Calculated properties

r2SCAN+rVV10 run on restructured pre-fluorinated monoclinic HfO2(-111) carrying F, following adsorption of 6.1 HF molecules per nm², 1.31 nm² cell (remark: a rebuilt layer, which a real surface needn't reach; from a provisional projection) finished: mean ICOHP of the intact back bonds to F, O before the modification (surface Hf bonded to 2 F of the added atoms) = -3.85 eV, mean ICOHP of the intact back bonds to F, O after the modification (surface Hf bonded to 2 F of the added atoms) = -3.79 eV